Computed values

Q: What does r2SCAN meta-GGA give for an O atom (bonded to 2 In, 1 Ga and 1 Zn; 2.90 Å from the defect) at an O vacancy holding two H (charge 0; as two H on metals; the missing O was bonded to 2 Ga and 2 Zn; nearest metals Ga at 1.8 Å, Zn at 2.1 Å, Ga at 2.7 Å, Zn at 2.7 Å and Zn at 3.6 Å) in low-density a-InGaZnO4 model with ρ = 5.24 g·cm⁻³ (remark: not checked against measurements; a learned potential made the glass; includes a lasting rearrangement of the glass; with the core hole its sign may differ)?
A: The initial-state O 1s core-level binding energy shift relative to the O average in the defect-free film is -0.18 eV and the initial-state O 1s core-level binding energy shift relative to the same atom in the defect-free structure is -0.35 eV.

Q: What does r2SCAN meta-GGA give for an O atom (bonded to 1 Ga and 3 Zn; 3.78 Å from the defect) at interstitial H (charge +1; as a hydroxyl; nearest metals Zn at 2.3 Å, Zn at 2.4 Å, Zn at 2.5 Å, Zn at 2.7 Å and Zn at 3.0 Å) in amorphous Ga-Zn oxide (Ga:Zn = 1:5) (remark: not checked against measurements; a learned potential made the glass; without the cell's charged background, about 0.2 eV higher per unit of positive charge; with the core hole its sign may differ)?
A: The initial-state O 1s core-level binding energy shift relative to the O average in the defect-free film is 0.56 eV and the initial-state O 1s core-level binding energy shift relative to the same atom in the defect-free structure is 0.22 eV.

Q: What does r2SCAN meta-GGA give for an O atom (bonded to 2 In, 1 Ga and 1 Zn; 3.78 Å from the defect) at interstitial H (charge -1; as H on metal; nearest metals Zn at 1.8 Å, In at 1.9 Å, Zn at 2.9 Å, Ga at 3.0 Å and Zn at 3.2 Å) in a-In–Ga–Zn–O with cation ratio In:Ga:Zn = 1:1:2 (remark: not checked against measurements; a learned potential made the glass; usually not the lowest form at this charge; without the cell's charged background, about 0.2 eV higher per unit of positive charge; with the core hole its sign may differ)?
A: The initial-state O 1s core-level binding energy shift relative to the O average in the defect-free film is -0.76 eV and the initial-state O 1s core-level binding energy shift relative to the same atom in the defect-free structure is -0.17 eV.

Task: estimate the r2SCAN meta-GGA result for an O atom (bonded to 1 Ga and 2 Zn; 3.08 Å from the defect) at an O vacancy (charge 0; the missing O was bonded to 1 Ga and 3 Zn; nearest metals Zn at 1.4 Å, Zn at 1.6 Å, Zn at 2.0 Å, Ga at 2.5 Å and Zn at 2.9 Å) in a-In–Ga–Zn–O with cation ratio In:Ga:Zn = 1:3:6 (remark: not checked against measurements; a learned potential made the glass; with the core hole its sign may differ).
Answer: initial-state O 1s core-level binding energy shift relative to the O average in the defect-free film -0.38 eV and initial-state O 1s core-level binding energy shift relative to the same atom in the defect-free structure -0.06 eV

Q: What does r2SCAN meta-GGA give for an O atom (bonded to 1 In and 2 Ga; 3.49 Å from the defect) at an O vacancy holding two H (charge +2; as one H on metal and a hydroxyl; the missing O was bonded to 1 Ga and 3 Zn; nearest metals Ga at 1.7 Å, Zn at 2.1 Å, Zn at 2.2 Å, Zn at 2.7 Å and Ga at 3.0 Å) in a-In–Ga–Zn–O with cation ratio In:Ga:Zn = 1:3:2 (remark: not checked against measurements; a learned potential made the glass; includes a lasting rearrangement of the glass; without the cell's charged background, about 0.2 eV higher per unit of positive charge; with the core hole its sign may differ)?
A: The initial-state O 1s core-level binding energy shift relative to the O average in the defect-free film is 0.28 eV and the initial-state O 1s core-level binding energy shift relative to the same atom in the defect-free structure is -0.07 eV.

Q: What does r2SCAN meta-GGA give for an O atom (bonded to 2 In, 1 Ga and 1 Zn; 2.78 Å from the defect) at an O vacancy holding one H (charge +1; as H on metal; the missing O was bonded to 1 In, 1 Ga and 1 Zn; nearest metals Ga at 1.8 Å, In at 2.3 Å, Zn at 2.6 Å, Ga at 3.3 Å and Zn at 3.5 Å) in amorphous In-Ga-Zn oxide (In:Ga:Zn = 2:1:1) (remark: not checked against measurements; a learned potential made the glass; without the cell's charged background, about 0.2 eV higher per unit of positive charge; with the core hole its sign may differ)?
A: The initial-state O 1s core-level binding energy shift relative to the O average in the defect-free film is 0.45 eV and the initial-state O 1s core-level binding energy shift relative to the same atom in the defect-free structure is 0.19 eV.

Task: estimate the r2SCAN meta-GGA result for an O atom (bonded to 3 In and 1 Zn; 3.28 Å from the defect) at an O vacancy (charge 0; the missing O was bonded to 1 Ga and 2 Zn; nearest metals Ga at 1.6 Å, Zn at 1.7 Å, Zn at 1.8 Å, In at 3.0 Å and Ga at 3.4 Å) in a-In–Ga–Zn–O with cation ratio In:Ga:Zn = 5:1:3 (remark: not checked against measurements; a learned potential made the glass; with the core hole its sign may differ).
Answer: initial-state O 1s core-level binding energy shift relative to the O average in the defect-free film -0.15 eV and initial-state O 1s core-level binding energy shift relative to the same atom in the defect-free structure 0.06 eV

Task: estimate the r2SCAN meta-GGA result for an O atom (neighbours Ga at 1.90 Å (which has 5 O), Ga at 1.91 Å (4 O), In at 2.25 Å (6 O), In at 2.43 Å (6 O); 3.97 Å from the defect) at an O vacancy (charge +2; the missing O was bonded to 1 In and 2 Ga; nearest metals Ga at 2.1 Å, In at 2.4 Å, Ga at 2.6 Å, In at 3.3 Å and In at 3.3 Å) in amorphous indium-gallium oxide (2:1 In:Ga) (remark: not checked against measurements; a learned potential made the glass; without the cell's charged background, about 0.2 eV higher per unit of positive charge; with the core hole its sign may differ).
Answer: initial-state O 1s core-level binding energy shift relative to the O average in the defect-free film 0.40 eV and initial-state O 1s core-level binding energy shift relative to the same atom in the defect-free structure 0.58 eV

Task: estimate the r2SCAN meta-GGA result for an O atom (bonded to 2 Ga and 1 Zn; 3.05 Å from the defect) at an O vacancy (charge 0; the missing O was bonded to 1 In and 2 Ga; nearest metals In at 1.4 Å, Ga at 2.0 Å, Ga at 2.5 Å, Zn at 3.5 Å and Ga at 3.5 Å) in amorphous In-Ga-Zn oxide (In:Ga:Zn = 2:3:1) (remark: not checked against measurements; a learned potential made the glass; with the core hole its sign may differ).
Answer: initial-state O 1s core-level binding energy shift relative to the O average in the defect-free film -0.24 eV and initial-state O 1s core-level binding energy shift relative to the same atom in the defect-free structure 0.31 eV

Task: estimate the r2SCAN meta-GGA result for an O atom (bonded to 3 Ga; 3.97 Å from the defect) at an O vacancy holding one H (charge +1; as H on metal; the missing O was bonded to 4 Ga; nearest metals Ga at 1.8 Å, Ga at 2.1 Å, Ga at 2.2 Å, Ga at 2.3 Å and Ga at 3.4 Å) in amorphous Ga2O3 (a-Ga2O3) (remark: not checked against measurements; a learned potential made the glass; without the cell's charged background, about 0.2 eV higher per unit of positive charge; with the core hole its sign may differ).
Answer: initial-state O 1s core-level binding energy shift relative to the O average in the defect-free film -0.42 eV and initial-state O 1s core-level binding energy shift relative to the same atom in the defect-free structure 0.29 eV

Q: What does r2SCAN meta-GGA give for an O atom (bonded to 4 In; 3.44 Å from the defect) at an O vacancy (charge 0; the missing O was bonded to 2 In and 1 Ga; nearest metals In at 1.7 Å, In at 1.8 Å, Ga at 2.2 Å, In at 3.6 Å and Zn at 3.8 Å) in amorphous In-Ga-Zn oxide (In:Ga:Zn = 10:1:1) (remark: not checked against measurements; a learned potential made the glass; it may ionize in a larger cell; with the core hole its sign may differ)?
A: The initial-state O 1s core-level binding energy shift relative to the O average in the defect-free film is -0.29 eV and the initial-state O 1s core-level binding energy shift relative to the same atom in the defect-free structure is -0.14 eV.

Task: estimate the r2SCAN meta-GGA result for an O atom (bonded to 2 In and 1 Zn; 3.81 Å from the defect) at interstitial H (charge -1; as a hydroxyl; nearest metals Zn at 2.3 Å, Ga at 2.5 Å, Zn at 2.6 Å, In at 2.8 Å and Zn at 2.9 Å) in a-In–Ga–Zn–O with cation ratio In:Ga:Zn = 4:2:3 (remark: not checked against measurements; a learned potential made the glass; it may ionize in a larger cell; metals trap two of the electrons, and in HSE06 such forms are almost never as stable as charge +1; includes a lasting rearrangement of the glass; without the cell's charged background, about 0.2 eV higher per unit of positive charge; with the core hole its sign may differ).
Answer: initial-state O 1s core-level binding energy shift relative to the O average in the defect-free film -0.26 eV and initial-state O 1s core-level binding energy shift relative to the same atom in the defect-free structure 0.24 eV

Q: What does r2SCAN meta-GGA give for an O atom (neighbours Ga at 1.90 Å (which has 5 O), In at 2.12 Å (5 O), In at 2.17 Å (5 O), In at 2.35 Å (5 O); 3.16 Å from the defect) at an O vacancy (charge +2; the missing O was bonded to 2 In and 2 Zn; nearest metals In at 2.0 Å, Zn at 2.4 Å, In at 2.7 Å, Zn at 2.8 Å and In at 3.4 Å) in a-In–Ga–Zn–O with cation ratio In:Ga:Zn = 4:1:1 (remark: not checked against measurements; a learned potential made the glass; includes a lasting rearrangement of the glass; without the cell's charged background, about 0.2 eV higher per unit of positive charge; with the core hole its sign may differ)?
A: The initial-state O 1s core-level binding energy shift relative to the O average in the defect-free film is 0.76 eV and the initial-state O 1s core-level binding energy shift relative to the same atom in the defect-free structure is 0.78 eV.

Q: What does r2SCAN meta-GGA give for an O atom (bonded to 2 Ga and 1 Zn; 3.07 Å from the defect) at interstitial H (charge -1; as H on metal; nearest metals Zn at 1.7 Å, Zn at 1.8 Å, Ga at 2.5 Å, Zn at 3.1 Å and Ga at 3.3 Å) in amorphous gallium-zinc oxide (1:1 Ga:Zn) (remark: not checked against measurements; a learned potential made the glass; usually not the lowest form at this charge; without the cell's charged background, about 0.2 eV higher per unit of positive charge; with the core hole its sign may differ)?
A: The initial-state O 1s core-level binding energy shift relative to the O average in the defect-free film is -0.30 eV and the initial-state O 1s core-level binding energy shift relative to the same atom in the defect-free structure is -0.13 eV.

Task: estimate the r2SCAN meta-GGA result for an O atom (bonded to 3 Ga; 3.26 Å from the defect) at interstitial H (charge -1; as H on metal; nearest metals In at 1.9 Å, In at 1.9 Å, Ga at 2.7 Å, Ga at 2.8 Å and Ga at 3.3 Å) in amorphous indium-gallium oxide (1:2 In:Ga) (remark: not checked against measurements; a learned potential made the glass; usually not the lowest form at this charge; without the cell's charged background, about 0.2 eV higher per unit of positive charge; with the core hole its sign may differ).
Answer: initial-state O 1s core-level binding energy shift relative to the O average in the defect-free film -0.07 eV and initial-state O 1s core-level binding energy shift relative to the same atom in the defect-free structure -0.05 eV

Q: What does r2SCAN meta-GGA give for an O atom (bonded to 1 In, 1 Ga and 1 Zn; to 2 In, 1 Ga and 1 Zn without the defect; 3.10 Å from the defect) at an O vacancy holding two H (charge 0; as two H on metals; the missing O was bonded to 1 In, 1 Ga and 2 Zn; nearest metals Zn at 1.9 Å, Ga at 1.9 Å, Zn at 2.2 Å, In at 2.8 Å and Ga at 3.4 Å) in a-In–Ga–Zn–O with cation ratio In:Ga:Zn = 3:1:2 (remark: not checked against measurements; a learned potential made the glass; with the core hole its sign may differ)?
A: The initial-state O 1s core-level binding energy shift relative to the O average in the defect-free film is -0.20 eV and the initial-state O 1s core-level binding energy shift relative to the same atom in the defect-free structure is -0.51 eV.